{"formula": "A-La2O3", "case": "H_i-Y_La, q = -1, point group Cs", "xc": "RPBE at r²SCAN's lattice", "average distance between the defect H and its 6 neighbouring O atoms in a supercell of 70 lattice sites sampled at a single k-point [Å]": 2.572}
{"formula": "4H-SiC", "sg": "P63mc", "case": "Mg on Si's site next to interstitial C, on the quasi-cubic site of Si, net spin 0 μB at charge +2 and 1 μB at charge +1, in a metastable form at charge +2", "xc": "DD-r²SCAN", "remark": "it has rearranged away from the named sites; the same atoms are lower as another defect; such barriers missed their lab check, and real ones can be far lower", "classical barrier for hole capture at charge state +1 (configuration-coordinate diagram) [eV]": 0.01, "hole capture barrier from Marcus theory (initial charge state +1) [eV]": 0.01}
{"formula": "amorphous LaAlO3", "case": "reaction La-O + HCl → La-Cl + H-O of one molecule with one La-O bond, at one 2.7 Å bond picked as typical, with the attacked La bonded to 7 O, and the leaving O to 2 Al and 2 La at angles of 77°, 92° and 134° to the bond", "xc": "rev-vdW-DF2 on r²SCAN+rVV10 geometries", "remark": "the same calculation in r2SCAN+rVV10 missed its lab check on reaction energies; a learned potential made the glass; other bonds change too; the search is unsure in glasses with a metal; the molecule falls apart with no barrier; the attacked bond doesn't fully break; includes a lasting rearrangement of the glass", "ΔE_rxn (vs. free molecule + empty glass, negative = favourable) [eV]": -0.32}
{"formula": "adsorbed MoO2Cl2 on bare amorphous HfO2", "case": "0.84 intact molecules per nm²", "xc": "r²SCAN+rVV10", "remark": "one small patch, and a learned potential made the glass", "adsorbate charge state from Bader charge analysis (net charge, electron gain negative) [e]": -0.23, "adsorbate-induced shift of the vacuum level [eV]": 0.49}
{"formula": "splitting of the silicon model compound Si(OH)3-Si(SiH3)3 at the Si-Si bond by the HF2⁻ anion in water", "case": "3 additional explicit H₂O, etchant at 1 mol L⁻¹, associative reaction path", "xc": "r²SCAN-D4/SMD//B3LYP-D4", "remark": "this method missed its lab check", "free energy of the product complex with respect to the isolated reactants at 25 °C [kJ/mol]": -96.8}
{"formula": "α-cristobalite SiO2(101) with 4.9 single silanols per nm²", "case": "gain peak (mostly the bend of OH bonded to Si; the higher in wavenumber of 2 such) in the infrared difference spectrum (after less before, reacting groups only, field normal to the surface, 20 cm-1 line width) of the step O-H* + SiMe3(NC4H8) → O-SiMe2(NC4H8)* + CH4, 1.6 nm² cell", "xc": "r²SCAN+rVV10", "remark": "such values missed their lab check in r2SCAN+rVV10; the product may have lower forms", "harmonic frequency [cm⁻¹]": 1308}
{"formula": "the reaction Ta(CH3O)5(NH2)* + H* → Ta(CH3O)4(NH2)* + CH3OH* on N-terminated ε-TaN(10-11)", "xc": "harmonic transition-state theory on RPBE//rev-vdW-DF2", "remark": "a bond is so stretched that an adsorbate may be little more than its pieces", "lg(k_rev/s⁻¹) at 300 °C, site-normalised, unit coverages": -3.5}
{"formula": "reaction HfH(cyclo[CCHCHCHCH])(NH)Cl* → HfH(cyclo[CCHCHCHCH])(NH)* + Cl* on Hf/N-terminated HfN(100)", "xc": "rev-vdW-DF2", "hafnium-chlorine distance in the activated complex (bond being broken) [Å]": 3.35, "magnitude of the imaginary vibrational wavenumber at the saddle point, slab kept rigid [cm⁻¹]": 49, "transition-state net Bader charge of the adsorbate [e]": -1.53, "zero-point energy correction to the forward activation energy [eV]": 0.06}
{"formula": "beta-Si3N4", "case": "Re_Si, charge +1, spin 1, about Cs symmetry, nucleus: Si with 4 N at 1.71 to 1.74 Å, 3.01 Å from the atom with the most spin, mean of 2 alike", "xc": "DFT-HSE06", "remark": "the isotropic part lacks core polarization", "eigenvalue of A(²⁹Si) closest to zero [MHz]": -8.71, "median-magnitude eigenvalue of A(²⁹Si) [MHz]": -9.36, "largest-magnitude principal value of the ²⁹Si hyperfine tensor [MHz]": -12.6}
{"formula": "monoclinic Ga2O3", "case": "Zn_Ga-Ti_Ga, ground-state configuration in each charge state", "xc": "DFT-r2SCAN", "remark": "the supercell may bias an open shell's anisotropy; not checked against measurements", "change in formation energy per unit tensile biaxial strain in the (001) plane for charge state -1 with the Fermi level at the valence band maximum [meV/%]": -110, "∂E_form/∂ε for [100] uniaxial loading with free lateral relaxation, tensile strain positive, charge -1, Fermi energy at the VBM [meV/%]": -21}
{"formula": "amorphous InGaZnO4 with a surface OH density of 6.9 nm⁻²", "case": "band of the antisymmetric Si-H stretch of SiH2 bonded to two O (one mode per cell) at the reacting site after the step O-SiH2(NEt2)* + H2O → O-SiH2(OH)* + HNEt2 (earlier: SiH2(NEt2)2 binds at O-H and loses NEt2 as HNEt2), simulation cell of 1.2 nm²", "xc": "r²SCAN+rVV10", "remark": "such values missed their lab check in r2SCAN+rVV10; one small patch, and a learned potential made the glass; the product may have lower forms", "harmonic frequency [cm⁻¹]": 2117, "anharmonic wavenumber estimated from a Morse potential [cm⁻¹]": 2039, "harmonic frequency with H replaced by D [cm⁻¹]": 1525}
{"formula": "elementary step NH3(ads) + Cl(ads) → NH2(ads) + HCl(ads) on η2-CuAl(001) (Al/Cu termination, axes b < c < a)", "xc": "harmonic transition-state theory on RPBE//rev-vdW-DF2", "lg(k_rev/s⁻¹) at 300 °C, site-normalised, unit coverages": 8.9}
{"formula": "fluorinated w-ZnO(10-10) (11.9 F/nm²)", "case": "ligand transfer F* + AlCl(CH3)2 → Cl* + AlF(CH3)2, which hands Cl to a top Zn atom (originally bonded to 4 F and 1 O; already with 1 Cl in place of as many F), cell area 1.34 nm²", "xc": "r²SCAN+rVV10", "remark": "not checked against measurements; the surface is metastable, as it has a lower form", "energy of the most stable bound state found, relative to the separated reactants [eV]": -2.58, "reaction energy from the most strongly bound state found to the separated products [eV]": 1.92}
{"formula": "Ge/Ce co-substituted Pca2₁ ZrO2 (Ge on 6.25% of cation sites, Ce on 6.25% of cation sites)", "case": "fully relaxed Zr28Ge2Ce2O64 supercell, one special quasi-random structure", "xc": "DFT-HSE06", "remark": "not checked against measurements; the polar phase is strongly distorted; uncertain, as one strain is very soft", "B_VRH [GPa]": 170, "GH [GPa]": 56}
{"formula": "abstraction reaction Ta(CH3O)5 + CH3 → Ta(CH3O)4(HCHO) + CH4 in the gas phase", "xc": "r²SCAN-D4//ωB97X-D3(BJ)", "remark": "the same calculation in ωB97M-V missed its lab check on activation energies", "ΔH‡(298 K) relative to separated reactants on the doublet surface [kJ/mol]": 22.6}
{"formula": "polar orthorhombic (Pca21) ZrO2", "case": "(101) film at +3% biaxial strain, uniform polarization reversal with oxygen crossing the cation planes, through Pbcm", "xc": "DFT-r2SCAN", "remark": "not checked against measurements", "energy barrier to polarisation reversal, ΔEb [meV per formula unit]": 191.0, "Ps along c (ΔP/2) [μC/cm2]": 78.6}
{"formula": "third transition state in the aqueous cleavage of the Sn-O bond of Sn(OH)3-OZn(OH)(H2O)2 (a cluster model of an oxide of In, Ga, Zn or Sn, such as IGZO or ITO) by HF with H3O⁺", "case": "3 further explicit waters, etchant at 1 mol/L, its parts already together, a path on which the metal first binds the new group; at this point: Sn-O breaks", "xc": "ωB97M-V/SMD//B3LYP-D4", "Wiberg bond index of the Sn–O bond to the leaving group": 0.08}
{"formula": "amorphous indium gallium zinc oxide with an atomic ratio of In:Ga:Zn = 3:2:1", "case": "O atom (bonded to 3 In and 1 Zn; 3.46 Å from the defect) at an O vacancy with one H 2.8 Å away (charge -1; as H on metal; the missing O was bonded to 4 In; the metals nearest to the vacant site are In at 1.7 Å, In at 2.0 Å, In at 2.2 Å, In at 2.4 Å and Ga at 3.4 Å)", "xc": "DFT-r2SCAN", "remark": "not checked against measurements; a learned potential made the glass; it may ionize in a larger cell; metals trap two of the electrons, and in HSE06 such forms are almost never as stable as charge +1; without the cell's charged background, about 0.2 eV higher per unit of positive charge; with the core hole its sign may differ", "O 1s XPS binding energy shift (initial-state approximation) referenced to the mean of all O sites in the defect-free film [eV]": 0.10, "ΔEB(O 1s, initial state) with respect to the same site in the defect-free cell [eV]": -0.16}
{"formula": "O vacancy with 2 N in place of 2 O beside it near the interface of Al2O3 on GaN(0001)", "case": "interface 1, GaN (0001) (Ga face)/amorphous Al2O3, d = 0.8 Å into the Al2O3", "xc": "HISS", "remark": "one site in one model; a metastable level in HSE06; involves a charge at which two N have bonded as N2 or its anion; the defect moves or rebonds away from this site; includes a wider rearrangement of the stack; the same calculation in HSE06 missed its lab check", "trap energy ET − EV for the +3/+2 transition, with respect to the GaN valence band [eV]": 1.93, "trap energy ET − EV for the +2/+1 transition, with respect to the GaN valence band [eV]": 2.22}
{"formula": "bare (0001) surface of α-Al2O3", "case": "band of the rock of CH3 bonded to N (the 4th highest in wavenumber of 4 such; 5 modes per cell) at the reacting site after the step SiMe2(NMe2)2 → SiMe2(NMe2)* + NMe2*, simulation cell of 1.4 nm²", "xc": "r²SCAN+rVV10", "remark": "such values missed their lab check in r2SCAN+rVV10; other bonds also changed, which the equation doesn't show; the product may have lower forms", "mean harmonic wavenumber weighted by IR intensity [cm⁻¹]": 1122, "harmonic frequency with H replaced by D [cm⁻¹]": 886}
{"formula": "H_i defect in amorphous In-Ga-Zn oxide, cation ratio In:Ga:Zn = 1:1:2", "case": "sample-averaged value", "xc": "HSE06 + transition-state theory with r²SCAN prefactors", "remark": "a learned potential made the glass; the activation energy is too high, to judge by measurements", "log10 of the defect diffusion coefficient in cm²/s at 100 °C, with the Fermi level at the CBM and trapping at charge -1": -17.4, "log10 of the defect diffusion coefficient in cm²/s at 200 °C, with the Fermi level at the CBM and trapping at charge -1": -14.0}
{"formula": "amorphous In-Ga oxide (In:Ga = 1:2)", "case": "O atom (neighbours Ga at 1.85 Å (which has 4 O), Ga at 1.92 Å (4 O), In at 2.11 Å (5 O); 2.26 Å from the defect) at an O vacancy (charge +2; the missing O was bonded to 1 In and 2 Ga; nearest metals Ga at 2.0 Å, Ga at 2.3 Å, In at 2.5 Å, Ga at 2.9 Å and Ga at 3.1 Å), 1 eV broadening, energy scale calibrated to ZnO's measured peak", "xc": "r²SCAN with a full core hole", "remark": "not checked against measurements; a learned potential made the glass", "O K-edge XAS peak cross-section (1st of 4 peaks) [Mb]": 0.96, "σ_abs at O K-edge peak 2 of 4 [Mb]": 0.95, "maximum cross-section of the 3rd of 4 peaks in the O K-edge absorption spectrum [Mb]": 1.06, "O K-edge absorption cross section at the 4th of 4 peaks [Mb]": 0.31}
{"formula": "intermediate complex in the ligand exchange WH(O)F3 + BH3 → WH2(O)F2 + BH2F in the gas phase", "case": "S = 0, new bonds formed and old bonds not yet broken", "xc": "ωB97X-V", "r(B–F) for the bond made in the reaction [Å]": 1.46, "MBO of the B–F bond that forms in the reaction": 0.75}
{"formula": "Ir(111)-(2×2) with 0.25 ML of O in fcc sites", "case": "surface Ir atom (bonded to O and 9 Ir, and to Co of the adsorbate; 1.1 Å below the adsorbate-free surface's top heavy atom) beside intact adsorbed Co(CO)3(NO), adsorbed at an areal density of 0.98/nm²", "xc": "r²SCAN ΔSCF on r²SCAN+rVV10 geometries", "remark": "its lab check passed, but had no case like this; partly dissociated, with a bond stretched by over 18%; at best metastable, as a reacted form is lower", "binding energy of the Ir 4f7/2 photoemission line (zero at the Fermi level, calibrated using one measured line) [eV]": 60.76, "Ir 4f7/2 core-level shift with respect to the substrate line [eV]": -0.05, "Ir 4f7/2 CLS in the initial-state approximation, relative to the substrate peak [eV]": -0.15, "ΔBE_final(Ir 4f7/2) vs. substrate peak [eV]": 0.10}
{"formula": "diamond cubic Si", "sg": "Fd-3m", "case": "Au on Si's site next to Bi on Si's site, charge -1, spin 1/2, about C1 symmetry, nucleus: Si with 3 Si at 2.32 to 2.36 Å and 1 Au at 2.38 Å, with the most spin", "xc": "r²SCAN on HSE06 geometries", "net spin within the atom's Voronoi cell [electrons]": 0.197}
{"formula": "Al/Ru-terminated RuAl(110) with one Ru atom 4.2 Å below the surface replaced by Mo", "xc": "BEEF-vdW on rescaled rev-vdW-DF2 geometries", "remark": "the same calculation in rev-vdW-DF2 missed its lab check on pure metals", "E_sub (Mo replacing Ru, solid Mo and Ru as references) [eV]": 1.11}
{"formula": "GaN (gallium nitride)", "case": "Li_i-Li_Ga, charge 0, spin 1/2, about Cs symmetry, nucleus: N with 4 Ga at 1.93 to 1.95 Å, 2.98 Å from the atom with the most spin, mean of 2 alike", "xc": "DFT-HSE06", "principal component of A(¹⁴N) with the smallest absolute value [MHz]": 0.56, "nitrogen-14 hyperfine interaction tensor eigenvalue with the middle absolute value [MHz]": 0.61, "principal ¹⁴N hyperfine coupling constant of largest magnitude [MHz]": 10.0, "core-polarization contribution to the ¹⁴N isotropic hyperfine coupling constant [MHz]": -3.08}
{"formula": "ZnSe (zinc selenide)", "case": "Sb_Se, charge -1, defect conc. 1E20 cm-3, w/o free-carrier scattering", "xc": "r²SCAN + T-matrix and Boltzmann transport", "remark": "this method missed its lab check on dopants that give free carriers; the defect's scattering is probably a little low; the change in the bonds probably reaches beyond the atoms calculated", "κ_lat(200 K) [W/(m K)]": 23.4, "κ_lat(400 K) [W/(m K)]": 11.5, "κ_lat(600 K) [W/(m K)]": 7.33}
{"formula": "Si-substituted Mo site at the tetragonal MoSi2(110)–bcc Ta(110) coincidence-lattice interface", "case": "interfacial area of 1.06 nm² per antisite, 3:7 surface-cell matching, rotated 24.7°, strains of 1.4% and -3.1% applied to Ta", "xc": "DFT-r2SCAN", "remark": "not checked against measurements; an idealized interface, with no sites tried inside the Ta; the conductor would break within itself first", "free-surface segregation energy from a substitutional site in bulk MoSi2 (negative if bound) (antisite atom on the Ta fracture surface) [eV]": -4.89}
{"formula": "aqueous reaction Si(NH2)2(OH)-NH2 + F⁻ (Si–N cleavage, SiN_x cluster model)", "case": "3 additional explicit H₂O, etchant at 1 mol L⁻¹, associative reaction path", "xc": "LC-ωPBE-D3(BJ)/SMD//B3LYP-D4", "remark": "this method missed its lab check; in ωB97M-V/SMD it lies below a neighboring minimum, so is no barrier from that side", "TS3 free energy referenced to the free reactants (H transfer, 25 °C) [kJ/mol]": 35.6, "Gibbs free energy of the fourth transition state (Si-N bond cleavage) relative to the separated reactants at 25 °C [kJ/mol]": 38.2}
{"formula": "adsorbate-free GaAs(110) at an in-plane lattice strain of −1.5%", "case": "reaction Ga(CH3)3(g) → Ga(CH3)2* + CH3* (dissociative adsorption; Ga(CH3)2 goes to the As atom and CH3 to the Ga atom) at two bonded surface atoms (bare Ga and bare As), surface supercell of 1.31 nm²", "xc": "HSE06-D3(BJ)//r²SCAN+rVV10", "remark": "not checked against measurements", "ΔE_ads before reaction (negative if bound) [eV]": -1.14, "energy of reaction, from isolated reactants to product [eV]": -1.60}
{"formula": "3/4-ML F-covered AlN(0001) (ML = one F per top Al) after uptake of 4.0 HF per nm²", "case": "cell area 1.00 nm²", "xc": "r²SCAN+rVV10", "remark": "a rebuilt layer, which a real surface needn't reach; the polar slab has an unscreened field", "total number of ruptured back bonds in the cell": 10}